DFT results

* wurtzite GaN [P63mc], Va_Ga, charge 0, spin 3/2, about C3v symmetry, nucleus: Ga with 4 N at 1.92 to 1.95 Å, 1.92 Å from the atom with the most spin, mean of 3 alike: hybrid DFT (HSE06) (remark: the isotropic part lacks core polarization) principal value of A(⁶⁹Ga) closest to zero -27.4 MHz, gallium-69 hyperfine parameter along the principal axis of second-strongest coupling -30.2 MHz, ⁶⁹Ga A-tensor eigenvalue of largest magnitude -30.6 MHz